Computed values

1. Mg₃IrCu₂ (#164), neutral v_Ir center, 48-atom simulation cell, with respect to the elemental phases: MACE-MPA-0 (machine-learned potential) energy of formation 0.82 eV
2. BiSb₂GaSe₆, neutral Se_Sb center (6-fold site) in a sheet, 20-atom simulation cell, with respect to the elemental phases: GGA-PBEsol energy of formation 1.15 eV
3. TiAgAl2 (P4/mmm), neutral Ti vacancy, 32-atom cell, from the pure elements: PET-OMat-S (machine-learned potential) energy of formation 2.04 eV
4. Zn3GaAl12 (P4/mmm), neutral Al vacancy (site 3 of 5), 32-atom cell, from the pure elements: GGA-PBEsol energy of formation 0.50 eV
5. Ba₂FeBiO₆ (#139), neutral v_O center, 30-atom simulation cell, with respect to the elemental phases: r²SCAN+rVV10 (remark: not the ground state; doubtful: it includes the strain energy of another functional's geometry) energy of formation 1.29 eV
6. Ti₁₂ZnGa₃ (#123), neutral v_Ti center (site 2 of 5), 32-atom simulation cell, with respect to the elemental phases: r²SCAN+SOC energy of formation 1.77 eV
7. K₂AsHF₆ (#1), neutral v_F center (site 5 of 6), 30-atom simulation cell, with respect to the elemental phases: HSE energy of formation 4.37 eV
8. La₃ScPd₁₂ (#123), neutral v_Pd center (site 3 of 5), 32-atom simulation cell, with respect to the elemental phases: r²SCAN energy of formation 1.34 eV
9. RuPtNi₂Al₂ (#99), neutral v_Ru center, 24-atom simulation cell, with respect to the elemental phases: r²SCAN+rVV10 energy of formation 1.07 eV
10. Y₂Sc₃InN₆ (#25), neutral Sc_Y center (site 2 of 2), 24-atom simulation cell, with respect to the elemental phases: SevenNet-0 (machine-learned potential) energy of formation -0.49 eV
11. Hf2ZrSn2S10 (Cm), neutral Zr-on-Sn antisite (site 2 of 2), 30-atom cell, from the pure elements: r²SCAN+D3(BJ) energy of formation -4.00 eV
12. SrInB₂O₆ (#148), neutral Oᵢ center, 40-atom simulation cell, with respect to the elemental phases: HSE (remark: doubtful: it includes the strain energy of another functional's geometry) energy of formation 1.23 eV
13. MgAu₁₄Al (#123), neutral v_Au center (site 5 of 5), 32-atom simulation cell, with respect to the elemental phases: HSE (remark: doubtful: it includes the strain energy of another functional's geometry) energy of formation 0.64 eV
14. B2PSb (R3m), neutral F interstitial, 32-atom cell, from the pure elements: WC (remark: doubtful: it includes the strain energy of another functional's geometry) energy of formation -0.02 eV
15. Sc₄AgAl₃ (#47), neutral Al_Sc center (next to 8 Al), 32-atom simulation cell, with respect to the elemental phases: rMS-RPBEl (remark: doubtful: it includes the strain energy of another functional's geometry) energy of formation 0.77 eV
16. Au14CuGe (Amm2), neutral Cu-on-Au antisite (site 2 of 7), 32-atom cell, from the pure elements: OFR2 (remark: doubtful: it includes the strain energy of another functional's geometry) energy of formation 0.21 eV
17. Ga₂Al₄P₃Sb₃ (#115), neutral P_Al center (site 1 of 2), 24-atom simulation cell, with respect to the elemental phases: r²SCAN energy of formation 2.47 eV
18. Ca₃Pd₂ (#127), neutral Nᵢ center, 30-atom cell, Pd-rich growth conditions: GGA-PBEsol energy of formation -1.31 eV
19. cubic potassium tantalate, neutral Hᵢ center, 40-atom simulation cell, with respect to the elemental phases: HSE (remark: doubtful: it includes the strain energy of another functional's geometry) energy of formation 1.60 eV
20. HfZr₆N₇ (#12), neutral v_N center (site 4 of 4), 28-atom simulation cell, with respect to the elemental phases: r²SCAN energy of formation 3.52 eV
21. Sn₃Ge₉Si₂ (#1), neutral v_Ge center (site 4 of 9), 28-atom simulation cell, with respect to the elemental phases: PET-MAD-S 1.6 (machine-learned potential) energy of formation 2.14 eV
22. KFeMo₂O₈ (#164), neutral v_O center (1-fold site), 36-atom simulation cell, with respect to the elemental phases: HSE (remark: doubtful: it includes the strain energy of another functional's geometry) energy of formation 4.53 eV
23. V₃P (#82), neutral Cᵢ center, 32-atom simulation cell, with respect to the elemental phases: r²SCAN energy of formation 1.00 eV
24. In₂Ga₄Te₅Se, neutral Se_Te center (site 5 of 5) in a sheet, 36-atom simulation cell, with respect to the elemental phases: DFT-LDA (remark: doubtful: it includes the strain energy of another functional's geometry) energy of formation -0.29 eV
25. Ir₂CuZn₅ (#139), neutral v_Zn center (next to 4 Ir and 8 Zn), 32-atom simulation cell, with respect to the elemental phases: MACE-MPA-0 (machine-learned potential) energy of formation 0.71 eV
26. Cd₂Zn₃STe₄ (#8), neutral v_S center, 40-atom simulation cell, with respect to the elemental phases: GGA-PBEsol energy of formation 2.32 eV
27. Pd7Te (Fm-3m), neutral Pd-on-Te antisite, 32-atom cell, Te-rich: PET-OMat-S (machine-learned potential) energy of formation 1.16 eV
28. Ga₆PAs₅ (#5), neutral v_Ga center (site 2 of 3), 36-atom simulation cell, with respect to the elemental phases: r²SCAN+D3(BJ) (remark: doubtful: it includes the strain energy of another functional's geometry) energy of formation 3.98 eV
29. CaLa2Bi9 (P4/mmm), neutral B interstitial, 24-atom cell, from the pure elements: GGA-PBEsol energy of formation 2.44 eV
30. CrNiGe (#63), neutral Ni_Cr center, 24-atom simulation cell, with respect to the elemental phases: r²SCAN (remark: doubtful) energy of formation -0.05 eV
31. HgZn2SSe2 (Cm), neutral S vacancy, 36-atom cell, from the pure elements: r²SCAN+D3(BJ) energy of formation 2.52 eV
32. ordered Ge₀.₇₅Si₀.₂₅ (#59), neutral v_Ge center (next to 3 Ge and 1 Si), 32-atom cell, Si-rich growth conditions: PET-OMAD-S (machine-learned potential) energy of formation 2.50 eV